Computed values

## SnO (stannous oxide) (No. 198)
PBEsol results
calculated band gap: 1.98 eV
experiment: SnO (P4/nmm): band gap = 0.7 eV (indirect, approximate)